DFT results

Compound & Symmetry & System & Functional & Remark & Result \\
\hline
Al interstitial in a-ZnSnO3 & - & E_F = E_CBM − E_g/2 & r2SCAN & not checked against measurements; a learned potential made the glass & charge state with the lowest formation energy 3 e \\
an extra K atom in phosphosilicate glass with one P to eight Si & - & Fermi level at mid-gap & r2SCAN & not checked against measurements; the glass is a bond-switching model & charge state with the lowest formation energy 1 e \\
InP & F-43m & Si on In's site at the P core of the 90° Shockley partial, Burgers vector 1/6⟨112⟩, line along ⟨110⟩, glide plane (111), core structure: glide set, with the double-period reconstruction, one defect per 16.7 Å of line & HSE06 on r2SCAN geometries & not checked against measurements & stable q (core site, E_F − E_V = E_g/2) 1 e; equilibrium charge state q in the bulk for E_F = E_VBM + E_g/2 1 e \\
Zn interstitial in a-LaAlO3 & - & E_F = E_CBM − E_g/2 & DD-PBE0 on r2SCAN geometries & not checked against measurements; a learned potential made the glass & charge state with the lowest formation energy 2 e \\
cubic Si & Fd-3m, #227 & tin replacing silicon at the Shockley partial of 90° character, Burgers vector 1/6⟨112⟩, line along ⟨110⟩, glide plane (111), core structure: glide set, with the double-period reconstruction, one defect per 15.4 Å of line & HSE06 on r2SCAN geometries & not checked against measurements & stable q (core site, E_F − E_V = E_g/2) 0.00 e; equilibrium charge state q in the bulk for E_F = E_VBM + E_g/2 0.00 e \\
Ge & Fd-3m & Sn on Ge's site at the perfect screw dislocation, Burgers vector 1/2⟨110⟩, line along ⟨110⟩, core structure: glide set, reconstructed with a double period, one defect per 16.1 Å of line & HSE06 on r2SCAN geometries & not checked against measurements; an electronic state is unsure & lowest-formation-energy charge state in the dislocation core, E_F − E_V = 48% of E_g 0.00 e; stable q (bulk site, E_F 48% of the way from VBM to CBM) 0.00 e \\
SiC & F-43m & Si on C's site at the Si core of the Lomer edge dislocation, Burgers vector 1/2⟨110⟩, line along ⟨110⟩, glide plane (001), core structure: 5/7 ring, one defect per 12.3 Å of line & HSE06 on r2SCAN geometries & not checked against measurements; the crystal between the cell's cores is strongly sheared & stable q (core site, E_F − E_V = E_g/2) 0.00 e; equilibrium charge state q in the bulk for E_F = E_VBM + E_g/2 0.00 e; +1/0 charge-state transition energy at the dislocation core, referenced to the bulk valence band edge 0.68 eV; ε(+1/0) − E_VBM in the bulk 0.32 eV \\
an extra Mg atom in amorphous LaAlO3 & - & Fermi level at mid-gap & PBEsol on r2SCAN geometries & not checked against measurements; a learned potential made the glass & charge state with the lowest formation energy 2 e \\
isolated K atom dissolved in a-SiOₓ of composition x = 1.5 & - & E_F = E_CBM − E_g/2 & r2SCAN+rVV10 on r2SCAN geometries & not checked against measurements; the glass is a bond-switching model & charge state with the lowest formation energy 1 e \\
single Ga impurity atom in amorphous BN with sp² bonding & - & E_F = E_CBM − E_g/2 & HSE06 on r2SCAN geometries & not checked against measurements; the glass is a bond-switching model & charge state with the lowest formation energy 1 e \\
single Na impurity atom in low-density glassy SiO2 & - & E_F = E_CBM − E_g/2 & PBEsol on r2SCAN geometries & not checked against measurements; the glass is a bond-switching model & charge state with the lowest formation energy 1 e \\
cubic GaP & F-43m, #216 & substitutional Mn on the Ga site at the P-core 30° Shockley partial, Burgers vector 1/6⟨112⟩, line along ⟨110⟩, glide plane (111), core structure: glide set, with its core atoms paired along the line, one defect per 15.4 Å of line & HSE06 on r2SCAN geometries & not checked against measurements & stable q (core site, E_F − E_V = E_g/2) -1 e; equilibrium charge state q in the bulk for E_F = E_VBM + E_g/2 -1 e; ε(0/-1) − E_VBM in the bulk 0.23 eV \\